formula & system & theory & remark & result \\
\hline
bare zinc-blende ZnS(110) & Cl atom (bonded to Mo; one of 2 alike) of intact adsorbed MoO2Cl2, coverage 0.82 per nm² & HSE06 ΔSCF on r2SCAN+rVV10 geometries & not checked against measurements; less sure, as electrons probably drifted into a level that the hole pulls down & ΔBE(Cl 2p3/2) vs. Cl bonded to Mo in MoO2Cl2(g) -2.15 eV \\
bare Mo(110) surface & Cl atom (in Cl4Ta; bonded to Ta, and to 2 Mo of the surface; one of 2 alike) of the adsorbed product of the step TaCl5 → TaCl4* + Cl*, coverage 0.89 per nm² & r2SCAN ΔSCF on r2SCAN+rVV10 geometries & not checked against measurements; the product may have lower forms & ΔEB(Cl 2p3/2) + Φ(adsorbate-free surface), relative to the average over 5 Cl bonded to Ta in gaseous TaCl5 -2.10 eV; initial-state part of the Cl 2p3/2 shift (relative to Cl bonded to Ta in gaseous TaCl5, a mean over 5 such atoms, after adding the adsorbate-free surface's work function) 0.39 eV; final-state (screening) part of the Cl 2p3/2 shift (relative to Cl bonded to Ta in gaseous TaCl5, a mean over 5 such atoms, after adding the adsorbate-free surface's work function) -2.49 eV \\
fluorinated wurtzite ZnO(10-10), with 11.9 F per nm² & Cl atom (in Cl3Zr; bonded to Zr) of reacted ZrCl4 (split into Cl3F2Zr (with F2 from the slab, on O and Zn) and Cl (on Zn)), coverage 0.75 per nm² & PBEsol ΔSCF on r2SCAN+rVV10 geometries & not checked against measurements; the surface is metastable, as it has a lower form; other products may be lower & ΔBE(Cl 2p3/2) vs. Cl bonded to Zr in ZrCl4(g) -0.94 eV \\
bare Ir(111) surface & Cl atom (in Cl4Ta; bonded to Ta) of the adsorbed product of the step TaCl5 → TaCl4* + Cl*, coverage 0.98 per nm² & RPBE ΔSCF on r2SCAN+rVV10 geometries & not checked against measurements; the product may have lower forms & ΔEB(Cl 2p3/2) + Φ(adsorbate-free surface), relative to the average over 5 Cl bonded to Ta in gaseous TaCl5 -1.99 eV \\
hydroxylated α-Al2O3(0001), with 15.3 bridging OH per nm² & Cl atom (in Cl4Ta; bonded to Ta; accepting an H bond from O; one of 4 alike) of the adsorbed product of the step O-H* + TaCl5 → O-TaCl4* + HCl, coverage 0.73 per nm² & HSE06 ΔSCF on r2SCAN+rVV10 geometries & not checked against measurements; the product may have lower forms & Cl 2p3/2 CLS relative to gas-phase TaCl5 (Cl bonded to Ta, averaged over 5 atoms) -3.55 eV \\
clean NiSi(010) (Pnma setting, b the shortest axis) & Cl atom (bonded to Si) of intact adsorbed SiMe2Cl2, coverage 0.89 per nm² & r2SCAN ΔSCF on r2SCAN+rVV10 geometries & not checked against measurements; the thin slab distorts; the surface is metastable, as it has a lower form; at best metastable, as a reacted form is lower & core-level Cl 2p3/2 binding-energy shift (relative to Cl bonded to Si in gaseous SiMe2Cl2, after adding the adsorbate-free surface's work function) -0.69 eV; initial-state part of the Cl 2p3/2 shift (relative to Cl bonded to Si in gaseous SiMe2Cl2, after adding the adsorbate-free surface's work function) 1.26 eV; final-state (screening) part of the Cl 2p3/2 shift (relative to Cl bonded to Si in gaseous SiMe2Cl2, after adding the adsorbate-free surface's work function) -1.95 eV \\
bare GaAs(110) & Cl atom (bonded to Ga of the surface) of reacted Si2Cl6 (split into Cl5Si2 (on As) and Cl (on Ga)), coverage 0.74 per nm² & PBEsol ΔSCF on r2SCAN+rVV10 geometries & not checked against measurements; other products may be lower & ΔBE(Cl 2p3/2) vs. Cl bonded to Si in Si2Cl6(g) -3.49 eV \\
low-cristobalite SiO2 (101) facet terminated by single silanols at 4.9/nm² & Cl atom (in Cl2Zr; bonded to Zr; one of 2 alike) of the adsorbed product of the step O-H* + O-ZrCl3* → (O)2ZrCl2* + HCl (earlier: ZrCl4 binds at O-H and loses Cl as HCl), coverage 0.61 per nm² & r2SCAN ΔSCF on r2SCAN+rVV10 geometries & not checked against measurements; the product may have lower forms & ΔBE(Cl 2p3/2) vs. Cl bonded to Zr in ZrCl4(g) -1.02 eV; Cl 2p3/2 BE shift, initial-state part (reference: Cl bonded to Zr in gas-phase ZrCl4) -0.49 eV; final-state relaxation contribution to the Cl 2p3/2 chemical shift from chlorine bonded to zirconium in the free ZrCl4 molecule -0.53 eV \\
bare CoSi2(111), ending in a Si-Co-Si trilayer & Cl atom (bonded to Si of the surface) of reacted WCl6 (split into Cl5W (on Co and Si) and Cl (on Si)), coverage 0.91 per nm² & r2SCAN ΔSCF on r2SCAN+rVV10 geometries & not checked against measurements; other products may be lower & BE(Cl 2p3/2) + Φ(adsorbate-free surface) − BE(Cl 2p3/2, Cl bonded to W in WCl6 gas) -2.12 eV; Cl 2p3/2 BE shift, initial-state part (adsorbate-free surface WF added, reference: Cl bonded to W in gas-phase WCl6) -0.33 eV; electronic relaxation part of the work-function-corrected chlorine 2p3/2 XPS shift vs. Cl attached to W in WCl6 vapour (Φ of the adsorbate-free surface added) -1.79 eV \\
bare Ni(111) surface & Cl atom (in ClMoO2; bonded to Mo) of the adsorbed product of the step MoO2Cl2 → MoO2Cl* + Cl*, coverage 1.20 per nm² & PBEsol ΔSCF on r2SCAN+rVV10 geometries & not checked against measurements; the product may have lower forms & BE(Cl 2p3/2) + Φ(adsorbate-free surface) − BE(Cl 2p3/2, Cl bonded to Mo in MoO2Cl2 gas) -2.80 eV \\
bare AlN (10-10) substrate & Cl atom (bonded to Si; one of 2 alike) of intact adsorbed SiHCl3, coverage 1.08 per nm² & r2SCAN ΔSCF on r2SCAN+rVV10 geometries & not checked against measurements; partly dissociated, with a bond stretched by over 18%; at best metastable, as a reacted form is lower & ΔBE(Cl 2p3/2) vs. Cl bonded to Si in SiHCl3(g) -1.79 eV; Cl 2p3/2 BE shift, initial-state part (reference: Cl bonded to Si in gas-phase SiHCl3) -0.42 eV; final-state relaxation contribution to the Cl 2p3/2 chemical shift from chlorine bonded to silicon in the free SiHCl3 molecule -1.37 eV \\
hydroxylated monoclinic ZrO2(-111), with 4.5 bridging OH per nm² & Cl atom (bonded to Si, and to Zr of the surface; accepting an H bond from O) of intact adsorbed Si2Cl6, coverage 0.75 per nm² & HSE06 ΔSCF on r2SCAN+rVV10 geometries & not checked against measurements; partly dissociated, with a bond stretched by over 18%; a bond of the surface opens & ΔBE(Cl 2p3/2) vs. Cl bonded to Si in Si2Cl6(g) -2.92 eV \\
bare (001) surface of monoclinic HfO2 & Cl atom (bonded to Zr, and to 2 Hf of the surface) of intact adsorbed ZrCl4, coverage 0.95 per nm² & PBEsol ΔSCF on r2SCAN+rVV10 geometries & not checked against measurements; the surface is metastable, as it has a lower form; partly dissociated, with a bond stretched by over 18%; a bond of the surface opens & ΔBE(Cl 2p3/2) vs. Cl bonded to Zr in ZrCl4(g) -1.00 eV \\
bare Al(111) surface & Cl atom (in BCl2; bonded to B) of the adsorbed product of the step BCl3 → BCl2* + Cl*, coverage 0.91 per nm² & PBEsol ΔSCF on r2SCAN+rVV10 geometries & not checked against measurements; the product may have lower forms & BE(Cl 2p3/2) + Φ(adsorbate-free surface) − BE(Cl 2p3/2, Cl bonded to B in BCl3 gas) -3.76 eV \\
hydroxylated anatase TiO2(001) slab with 4.7 terminally bound OH per nm² of surface & Cl atom (in Cl2HOTi; bonded to Ti; one of 2 alike) of the adsorbed product of the step O-TiCl3* + H2O → O-TiCl2(OH)* + HCl (earlier: TiCl4 binds at O-H and loses Cl as HCl), coverage 0.78 per nm² & r2SCAN ΔSCF on r2SCAN+rVV10 geometries & not checked against measurements; the real surface's full reconstruction is left out; the product may have lower forms & ΔBE(Cl 2p3/2) vs. Cl bonded to Ti in TiCl4(g) -1.72 eV; Cl 2p3/2 BE shift, initial-state part (reference: Cl bonded to Ti in gas-phase TiCl4) -0.63 eV \\
clean Ge(100)-p(2×2) with buckled dimers & Cl atom (in Cl3Ti; bonded to Ti; Cl-Ti 2.17 Å) of the adsorbed product of the step TiCl4 → TiCl3* + Cl*, coverage 0.78 per nm² & r2SCAN ΔSCF on r2SCAN+rVV10 geometries & not checked against measurements; the product may have lower forms; less sure, as electrons probably drifted into a level that the hole pulls down & ΔBE(Cl 2p3/2) vs. Cl bonded to Ti in TiCl4(g) -2.56 eV; final-state relaxation contribution to the Cl 2p3/2 chemical shift from chlorine bonded to titanium in the free TiCl4 molecule -2.06 eV \\
gaseous chloromethane (CH3Cl) & Cl atom (bonded to C), isolated molecule & CCSD(T) with a fixed core hole on r2SCAN+rVV10 geometries & - & ΔBE(Cl 2p3/2) vs. Cl bonded to H in HCl(g) -1.10 eV \\
bare Ta(110) & Cl atom (in AlCl2; bonded to Al, and to Ta of the surface) of the adsorbed product of the step AlCl3 → AlCl2* + Cl*, coverage 0.81 per nm² & PBEsol ΔSCF on r2SCAN+rVV10 geometries & not checked against measurements; the product may have lower forms & BE(Cl 2p3/2) + Φ(adsorbate-free surface) − BE(Cl 2p3/2, Cl bonded to Al in AlCl3 gas) -2.56 eV \\
bare TiN (100) substrate & Cl atom (in AlCl2; bonded to Al, and to Ti of the surface; one of 2 alike) of the adsorbed product of the step AlCl3 → AlCl2* + Cl*, coverage 0.86 per nm² & PBEsol ΔSCF on r2SCAN+rVV10 geometries & not checked against measurements; the product may have lower forms & BE(Cl 2p3/2) + Φ(adsorbate-free surface) − BE(Cl 2p3/2, Cl bonded to Al in AlCl3 gas) -4.11 eV \\
bare Cu2O(111) & Cl atom (bonded to Si, and to Cu of the surface) of intact adsorbed SiMe3Cl, coverage 0.81 per nm² & HSE06 ΔSCF on r2SCAN+rVV10 geometries & not checked against measurements; another termination may be more stable; the surface is metastable, as it has a lower form; includes a rearrangement of the slab; at best metastable, as a reacted form is lower & Cl 2p3/2 binding energy shift relative to Cl bonded to Si in gas-phase trimethylchlorosilane 0.33 eV \\
bare InP (110) substrate & Cl atom (bonded to In of the surface) of reacted SiH2Cl2 (split into ClH2Si (on P) and Cl (on In)), coverage 0.68 per nm² & r2SCAN ΔSCF on r2SCAN+rVV10 geometries & not checked against measurements; other products may be lower & ΔBE(Cl 2p3/2) vs. Cl bonded to Si in SiH2Cl2(g) -3.87 eV; Cl 2p3/2 BE shift, initial-state part (reference: Cl bonded to Si in gas-phase SiH2Cl2) -1.61 eV; final-state relaxation contribution to the Cl 2p3/2 chemical shift from chlorine bonded to silicon in the free SiH2Cl2 molecule -2.26 eV \\
bare Rh(111) & Cl atom (bonded to Nb) of intact adsorbed NbCl5, coverage 1.01 per nm² & r2SCAN ΔSCF on r2SCAN+rVV10 geometries & not checked against measurements; at best metastable, as a reacted form is lower; a charge-transfer final state, so the main line may lie higher & ΔEB(Cl 2p3/2) + Φ(adsorbate-free surface), relative to the average over 5 Cl bonded to Nb in gaseous NbCl5 -3.23 eV; final-state (screening) part of the Cl 2p3/2 shift (relative to Cl bonded to Nb in gaseous NbCl5, a mean over 5 such atoms, after adding the adsorbate-free surface's work function) -1.93 eV \\
bare GaN(10-10) & Cl atom (bonded to Si, and to Ga of the surface; Cl-Si 2.48 Å, Cl-surface Ga 2.31 Å) of intact adsorbed Si2Cl6, coverage 1.01 per nm² & HSE06 ΔSCF on r2SCAN+rVV10 geometries & not checked against measurements; partly dissociated, with a bond stretched by over 18%; at best metastable, as a reacted form is lower & ΔBE(Cl 2p3/2) vs. Cl bonded to Si in Si2Cl6(g) -2.50 eV \\
a-Si3N4 carrying 4.3 F and 4.3 NH per square nanometre & Cl atom (bonded to Hf; one of 4 alike) of intact adsorbed HfCl4, coverage 0.86 per nm² & r2SCAN ΔSCF on r2SCAN+rVV10 geometries & not checked against measurements; one small patch, and a learned potential made the glass; the surface is metastable, as it has a lower form & ΔBE(Cl 2p3/2) vs. Cl bonded to Hf in HfCl4(g) -2.21 eV; Cl 2p3/2 BE shift, initial-state part (reference: Cl bonded to Hf in gas-phase HfCl4) -1.23 eV; final-state relaxation contribution to the Cl 2p3/2 chemical shift from chlorine bonded to hafnium in the free HfCl4 molecule -0.98 eV \\
diamond(100)-2×1, clean, symmetric-dimer model & Cl atom (in BCl2; bonded to B; one of 2 alike) of reacted BCl3 (split into BCl2 (on C) and Cl (on C)), coverage 0.99 per nm² & HSE06 ΔSCF on r2SCAN+rVV10 geometries & not checked against measurements; other products may be lower & ΔBE(Cl 2p3/2) vs. Cl bonded to B in BCl3(g) -1.35 eV \\
bare W(110) surface & Cl atom (in Cl4W; bonded to W, and to W of the surface; one of 3 alike) of reacted WCl6 (split into Cl4W (on W) and 2 × Cl (on W)), coverage 0.88 per nm² & RPBE ΔSCF on r2SCAN+rVV10 geometries & not checked against measurements; other products may be lower & BE(Cl 2p3/2) + Φ(adsorbate-free surface) − BE(Cl 2p3/2, Cl bonded to W in WCl6 gas) -1.83 eV \\
non-passivated (11-20) surface of 4H-SiC & Cl atom (bonded to Hf; Cl-Hf 2.32 Å) of intact adsorbed HfCl4, coverage 0.93 per nm² & r2SCAN ΔSCF on r2SCAN+rVV10 geometries & not checked against measurements & ΔBE(Cl 2p3/2) vs. Cl bonded to Hf in HfCl4(g) -1.35 eV; Cl 2p3/2 BE shift, initial-state part (reference: Cl bonded to Hf in gas-phase HfCl4) 0.25 eV; final-state relaxation contribution to the Cl 2p3/2 chemical shift from chlorine bonded to hafnium in the free HfCl4 molecule -1.60 eV \\
bare β-Ga2O3(010) & Cl atom (bonded to 2 Ga of the surface) of reacted HfCl4 (split into Cl3Hf (on Ga and O) and Cl (on Ga)), coverage 0.73 per nm² & r2SCAN ΔSCF on r2SCAN+rVV10 geometries & not checked against measurements; the surface is metastable, as it has a lower form; other products may be lower & ΔBE(Cl 2p3/2) vs. Cl bonded to Hf in HfCl4(g) -0.48 eV; Cl 2p3/2 BE shift, initial-state part (reference: Cl bonded to Hf in gas-phase HfCl4) 0.88 eV; final-state relaxation contribution to the Cl 2p3/2 chemical shift from chlorine bonded to hafnium in the free HfCl4 molecule -1.36 eV \\
Si0.5Ge0.5(100)(2×1) surface with one hydrogen atom bonded to each end of every dimer & Cl atom (in AlCl2; bonded to Al; one of 2 alike) of the adsorbed product of the step Si-H* + AlCl3 → Si-AlCl2* + HCl, coverage 0.82 per nm² & PBEsol ΔSCF on r2SCAN+rVV10 geometries & not checked against measurements; one random arrangement of the alloy; the product may have lower forms & ΔBE(Cl 2p3/2) vs. Cl bonded to Al in AlCl3(g) -2.30 eV \\
bare Cu(111) surface & Cl atom (bonded to Al, and to Cu of the surface; Cl-Al 2.17 Å, Cl-surface Cu 2.56 Å; one of 2 alike) of intact adsorbed Al2Cl6, coverage 1.14 per nm² & PBEsol ΔSCF on r2SCAN+rVV10 geometries & not checked against measurements; partly dissociated, with a bond stretched by over 18%; at best metastable, as a reacted form is lower & BE(Cl 2p3/2) + Φ(adsorbate-free surface) − BE(Cl 2p3/2, Cl bonded to Al in Al2Cl6 gas) -2.06 eV \\
Ru(0001) with a quarter monolayer of atomic oxygen adsorbed at hcp hollows in a (2×2) arrangement & Cl atom (bonded to 3 Ru of the surface; one of 2 alike) of reacted SiMeCl3 (split into CH3ClSi (on O and Ru) and 2 × Cl (on Ru)), coverage 0.99 per nm² & r2SCAN ΔSCF on r2SCAN+rVV10 geometries & not checked against measurements; other products may be lower & core-level Cl 2p3/2 binding-energy shift (relative to Cl bonded to Si in gaseous SiMeCl3, after adding the adsorbate-free surface's work function) -2.60 eV; initial-state part of the Cl 2p3/2 shift (relative to Cl bonded to Si in gaseous SiMeCl3, after adding the adsorbate-free surface's work function) 0.87 eV; final-state (screening) part of the Cl 2p3/2 shift (relative to Cl bonded to Si in gaseous SiMeCl3, after adding the adsorbate-free surface's work function) -3.47 eV \\
Si(100)-(2×1), with one H on each dimer atom & Cl atom (bonded to Si of the surface) of adsorbed atomic Cl, coverage 0.85 per nm² & HSE06 ΔSCF on r2SCAN+rVV10 geometries & not checked against measurements; a bond of the surface opens & ΔBE(Cl 2p3/2) vs. Cl bonded to H in HCl(g) -3.47 eV \\